At the DFT-PBE level, TiMo3 in Fm-3m, no. 225 shows a volume of 15.7 Å³/atom.
At the DFT-r2SCAN level, HfSiO4 in Cmmm, no. 65 (+1.2% (100) biaxial strain) shows a calculated smallest direct gap of 2.493 eV.